Computed values

r2SCAN+rVV10 predicts that a bilayer of HfSSe (S-Hf-Se from the bottom) on GaSe with its upper layer shifted 1/6 of the cell's long diagonal from AbbA AcB stacking (sites lettered from the bottom, anions in capitals, strained to a common lattice, AbbA BaC is at 1/3) (remark: not checked against measurements) has an energy relative to AbbA BaC stacking of 36.22 meV per unit cell, an interlayer spacing between the facing atomic planes of 3.522 Å and an electrostatic potential step (vacuum above minus below) of -122.2 mV.
r2SCAN+rVV10 predicts that a Pd monomer on Ag(100) (remark: this method missed its lab check on barriers) has a hopping diffusion barrier in the easiest direction of 0.843 eV and a barrier for exchange with a surface atom of 0.609 eV.
DFT (PBEsol) gives polar Pca2₁ HfO2 containing La on 6.25% of cation sites together with compensating O-site vacancies on 1.56% of O sites (clamped to the polar phase's (001) plane at +3% biaxial strain, in its own lowest orientation, one quasi-random Hf30La2O63 cell) (remark: not checked against measurements) a shortest edge of the pseudocubic cell of 4.962 Å, a middle edge of the pseudocubic cell of 5.195 Å and a longest edge of the pseudocubic cell of 5.417 Å.
DFT (PBEsol) predicts that polar Pca2₁ Hf0.5Zr0.5O2 containing Ca on 6.25% of cation sites together with compensating O-site vacancies on 3.12% of O sites ((111) film at +2% biaxial strain, one quasi-random Hf15Zr15Ca2O62 cell, uniform polarization reversal with the polar and spacer layers swapping roles) (remark: the same calculation in r2SCAN+rVV10 missed its lab check; real films switch at far lower fields) has an intrinsic coercive field from the path's steepest slope (forward) of 5.4 MV/cm and an intrinsic coercive field from the path's steepest slope (backward) of 2.5 MV/cm.
r2SCAN meta-GGA predicts that a Ga atom (bonded to 4 O; 3.47 Å from the defect) at an O vacancy (charge 0; the missing O was bonded to 2 Ga and 2 Zn; nearest metals Ga at 1.5 Å, Zn at 1.6 Å, Zn at 2.3 Å, Ga at 2.7 Å and Ga at 3.5 Å) in amorphous 1:3:6 indium-gallium-zinc oxide (remark: not checked against measurements; a learned potential made the glass; with the core hole its sign may differ) has an initial-state Ga 1s binding-energy shift (relative to its element's mean in the defect-free film) of 0.06 eV and an initial-state Ga 1s binding-energy shift (relative to the same atom without the defect) of -0.10 eV.
r2SCAN on r2SCAN+rVV10 geometries gives the adsorbed product of the step N-H* + TaCl5 → N-TaCl4* + HCl on (0001) surface of β-Si3N4 with NH2 and NH coverages of 6.0 and 6.0 nm⁻² (coverage 0.67 per nm²) (remark: the product may have lower forms) a shift of the vacuum level by the adsorbate (relative to the adsorbate-free surface) of 1.71 eV.
HSE06 hybrid DFT gives N on O's site next to Y on Hf's site in HfO2 (Pca21) (in its lowest form at each charge) (remark: not checked against measurements) a lowest principal value of the elastic dipole (positive if it expands the crystal) (charge +2, Fermi level at the valence band top) of 10.3 eV, a middle principal value of the elastic dipole (positive if it expands the crystal) (charge +2, Fermi level at the valence band top) of 19.4 eV and a highest principal value of the elastic dipole (positive if it expands the crystal) (charge +2, Fermi level at the valence band top) of 21.2 eV.
B3LYP-D4/C-PCM predicts that the first transition state in the aqueous cleavage of the Si-N bond of Si(OSiH3)3-NHSiH3 (a cluster model of silicon oxynitride) by two HF (3 further explicit waters, etchant at 1 mol/L, its parts already together, associative path; at this point: Si-F forms) has a Si-N distance (bond to the leaving group) of 1.838 Å, a magnitude of the imaginary frequency of 99 cm-1, a Si-F distance (forming bond) of 2.453 Å and an angle between the forming bond and the bond to the leaving group of 178 degrees.
r2SCAN+rVV10 gives the etch step (*Ge)GeHCl2 → *GeH + GeCl2(g) (GeCl2 leaving) on Ge(111):H (1 H per top Ge) (1.25 nm² cell) a length of the new Ge-H bond in the product of 1.54 Å.
RPBE predicts that O diffusion along the Σ9 (221)[1-10] symmetric tilt grain boundary in fcc Au (remark: the same calculation in r2SCAN missed its lab check) has a migration barrier of the interstitial O (along [1-10]) of 0.20 eV and a migration barrier of the interstitial O (along [11-4]) of 0.62 eV.
r2SCAN meta-GGA gives the V_O + 2H defect close to the β-Ga2O3(-201)/amorphous Al2O3 interface (3.1 Å into the amorphous Al2O3 from interface 1) (remark: one site in one model; the passivant doesn't stay bonded at the defect; its depth differs with its charge; the same calculation in HSE06 missed its lab check) a transition level above valence band of β-Ga2O3 (+4/+2) of 2.04 eV.
r2SCAN meta-GGA predicts that an O atom (bonded to 2 In, 1 Ga and 1 Zn; 2.85 Å from the defect) at an O vacancy (charge +2; the missing O was bonded to 1 In, 1 Ga and 1 Zn; nearest metals In at 2.2 Å, Ga at 2.5 Å, Zn at 2.7 Å, Zn at 2.7 Å and In at 3.5 Å) in amorphous 3:2:1 indium-gallium-zinc oxide (remark: such values missed their lab check; a learned potential made the glass) has a quadrupole coupling C_Q of ¹⁷O of -3.98 MHz and a field-gradient asymmetry η of 0.36.
HSE06 on r2SCAN+rVV10 geometries predicts that tetragonal ZrO2 (P42/nmc) with anion-sublattice substitution of 3.12% N and 3.12% F (stress-free, Zr32O60N2F2 cell) (remark: not checked against measurements) has a highest filled level relative to the polar Pca21 phase's (aligned at the anions) of 0.08 eV and a lowest empty level relative to the polar Pca21 phase's (aligned at the anions) of 0.02 eV.
DFT-LDA gives the 8-formula-unit CaTiO3 perovskite supercell with 1 C substituted for Ti (stress-free, space group P1, pseudocubic axes a ≤ b ≤ c) (remark: not checked against measurements; the cell is polar, so this may be a frozen ferroelectric's response; includes local shifts around the defects) an ionic polarization from formal charges of 26.3 μC/cm².
PBEsol ΔSCF on r2SCAN geometries predicts that the complex formed by an O vacancy defect and a La substitutional on Hf (v_O–La_Hf) in ZrHfO4 (Pc, No. 7) (polar orthorhombic phase, Hf and Zr in alternate (001) planes, charge -3, on the O site with 2 Hf at 2.04 to 2.13 Å and 1 Zr at 2.17 Å, atom: Hf with 6 O at 2.07 to 2.30 Å, 2.1 Å from the defect) (remark: such values missed their lab check, which had only other elements; the frozen core may make Hf's shifts 10 to 20% too large) has a core-level Hf 4f binding-energy shift (relative to the perfect crystal) of -1.60 eV.
r2SCAN+rVV10 predicts that the band of the Si-O stretch of OH bonded to Si (mixed with the symmetric N-C stretch of CH3 bonded to N; the higher in wavenumber of 2 such; one mode per cell) at the reacting site before the step O-Mo(NMe2)3* → O-MoH(NMe2)2* + MeN=CH2 (earlier: Mo(NMe2)4 binds at O-H and loses NMe2 as HNMe2) on α-cristobalite SiO2(101) with 4.9 single silanols per nm² (1.6 nm² cell) has a mean length of the stretching bonds of 1.615 Å, a Cartesian force constant between the bond's two atoms (along the bond) of 27.1 eV/Å² and a share of the named motion in the band of 50 %.
RPBE predicts that an adsorbed copper cluster of 3 atoms on clean IrO2(110) (lowest form found, unreacted with the surface) (remark: the same calculation in r2SCAN+rVV10 missed its lab check; may include a change of the surface itself; the thin slab distorts) has a binding energy per atom against isolated adatoms (positive if bound) of 0.26 eV and an energy to detach one atom as an isolated adatom of 0.11 eV.
ωB97M-V//ωB97X-D3(BJ) predicts that the gas-phase protolysis YCp3 + HI → YCp2I + CpH has a Eckart tunneling factor at the highest transition state (100 °C) of 1.1, a Eckart tunneling factor at the highest transition state (200 °C) of 1, a Eckart tunneling factor at the highest transition state (300 °C) of 1 and a Eckart tunneling factor at the highest transition state (400 °C) of 1.
ωB97X-D3(BJ) predicts that the gas-phase protolysis SiH(N(CH3)2)3 + HCl → SiHCl(N(CH3)2)2 + HN(CH3)2 has a Si-Cl distance (new bond in the first product) of 2.08 Å, a Si-Cl Mayer bond order (new bond in the first product) of 1.10, a Hirshfeld charge on the Si in the first product of 0.40 e, a H-N distance (new bond in the second product) of 1.01 Å and a H-N Mayer bond order (new bond in the second product) of 0.98.
r2SCAN+rVV10 gives a single Cu adatom on Al(111) with Ge in a quarter of its top layer (remark: the adatom is metastable, as it's lower once it enters or rearranges the surface; the added element's arrangement is assumed) a distance to the nearest Al atom (at its lowest site) of 2.39 Å, a height above the clean surface's outermost atom (at its lowest site) of 1.67 Å and a magnitude of its Hirshfeld spin moment (at its lowest site) of 0.00 μB.
HSE06 hybrid DFT gives the complex formed by a H interstitial and a Ga substitutional on Si (H_i–Ga_Si) in 4H-SiC (on the quasi-cubic site of Si, net spin 1 μB at charge -1 and 0 μB at charge -2) (remark: one charge is never the lowest (negative U); the pair isn't bound at some charges) a mass-weighted displacement ΔQ between the charge states (-1/-2) of 1.11 amu^½ Å and a largest displacement of an atom between the charge states (-1/-2) of 0.24 Å.
LAK on r2SCAN geometries gives an O atom (bonded to 3 Ga; 3.96 Å from the defect) at an O vacancy holding one H (charge -1; as H on metal; the missing O was bonded to 1 In and 2 Ga; nearest metals Ga at 1.7 Å, In at 1.8 Å, Ga at 2.2 Å, Ga at 3.2 Å and Ga at 3.3 Å) in In-Ga-O in the amorphous phase (In:Ga at. ratio 1:5) (remark: such values missed their lab check; a learned potential made the glass; metals trap two of the electrons, and in HSE06 such forms are almost never as stable as charge +1) a quadrupole coupling C_Q of ¹⁷O of 5.11 MHz.
r2SCAN meta-GGA predicts that Be on Ga's site next to interstitial F in wurtzite GaN (P63mc) (charge 0, C1 symmetry, atom: the defect's Be, with 1 F and 3 N as neighbours) has an on-site force constant (stiffest axis, with all other atoms held) of 14.8 eV/Å², an on-site force constant (middle axis, with all other atoms held) of 12.6 eV/Å² and an on-site force constant (softest axis, with all other atoms held) of 9.73 eV/Å².
r2SCAN meta-GGA gives a regular arsenic-arsenic bond near the interface of Al2O3 with the arsenic-terminated (001) face of GaAs (1.0 Å into the GaAs from interface 1, the upper As-terminated (001) face of GaAs against Al2O3) (remark: one site in one model; shallow levels aren't counted) a stable charge across the gap of GaAs of 0.00 e.
r2SCAN meta-GGA predicts that the recoil ejection of Ru from the surface of (0001)-oriented ruthenium with 5.3 × 10¹⁴ oxygen atoms/cm² added to its bare surface (kick along the outward normal to the Ru atom, which has 9 Ru-Ru and 2 Ru-O bonds to the surface and lies 1.21 Å below the highest atom, 0.76 nm² cell at 0 K) has a mean length of its Ru-Ru bonds to the surface (before the kick) of 2.70 Å, a mean length of its Ru-O bonds to the surface (before the kick) of 2.03 Å, a Bader charge of the kicked Ru (before the kick) of 0.44 e, a mean Bader charge of the O bonded to it (before the kick) of -0.82 e and a mean Bader charge of the Ru bonded to it (before the kick) of 0.17 e.
HSE06 ΔSCF on r2SCAN+rVV10 geometries predicts that a Si atom (in a molecule with no bond to the surface; bonded to 3 O and C) of intact adsorbed (3-aminopropyl)triethoxysilane on hydroxylated α-Al2O3(0001), with 15.3 bridging OH per nm² (coverage 0.73 per nm²) (remark: not checked against measurements) has a core-level Si 2p3/2 binding-energy shift (relative to Si bonded to 3 O and C in gaseous APTES) of -0.16 eV.
CCSD(T)//ωB97X-D3(BJ) gives gaseous YH(OEt)2 (name: diethoxohydridoyttrium) (remark: not checked against measurements) a vertical ionization energy of 8.80 eV, an adiabatic ionization energy of 8.24 eV, a vertical electron affinity of 0.29 eV, an adiabatic electron affinity of 0.61 eV and an anion vertical detachment energy of 0.78 eV.
transition-state theory on rev-vdW-DF2//r2SCAN+rVV10 gives the reaction O-H* + WF6 → O-WF5* + HF (first ligand exchange) on TiN(111) with a complete O layer at the next N layer's sites and H on 1/3 of the O (0.93 nm² cell) (remark: r2SCAN+rVV10 missed its lab check on barriers) a log10 of the rate constant of crossing the barrier in s⁻¹ (from the adsorbed state, 300 °C) of 5.0 and a log10 of the rate constant of crossing the barrier in s⁻¹ (from the adsorbed state, 400 °C) of 6.0.
transition-state theory on HSE06-D3(BJ)//r2SCAN+rVV10 gives the reaction Si-H* + InMe3 → Si-InMe2* + CH4 (ligand exchange on a hydrogen-ended surface) on Si(110) with each surface Si atom capped by one hydrogen atom (1.25 nm² cell) (remark: not checked against measurements) a log10 of the rate constant of crossing the barrier in s⁻¹ (from the adsorbed state, 300 °C) of 1.4 and a log10 of the rate constant of crossing the barrier in s⁻¹ (from the adsorbed state, 400 °C) of 3.0.
RPBE//rev-vdW-DF2 gives the reaction Ni(Me-amd)* + H* → Ni* + HMe-amd* on Ni/Si-terminated NiSi(010) (axes b < a < c) (HMe-amd: N,N'-dimethylacetamidine, Me-amd: N,N'-dimethylacetamidinate) (remark: this method puts whole depositions too far uphill) a reaction energy (each species adsorbed separately) of 0.36 eV.
HSE06 hybrid DFT gives polar orthorhombic (Pca21) HfO2 with Y on 6.25% of the cation sites and H on 3.12% of the anion sites (stress-free, one quasi-random Hf30Y2O62H2 cell) (remark: not checked against measurements) a Hill bulk modulus of 213 GPa and a Hill shear modulus of 112 GPa.
r2SCAN on r2SCAN+rVV10 geometries predicts that a surface Pt atom (bonded to 9 Pt, and to N and Hf of the adsorbate; 0.3 Å above the adsorbate-free surface's top heavy atom) beside the adsorbed product of the step Hf(NMe2)4 → Hf(NMe2)3* + NMe2* on clean Pt(111) surface (coverage 0.94 per nm²) (remark: the program warned about the relaxation's electronic state; the product may have lower forms) has a Bader charge of Pt (ground state) of 0.06 e and a Bader charge of Pt (with the core hole, counting its charge) of 0.10 e.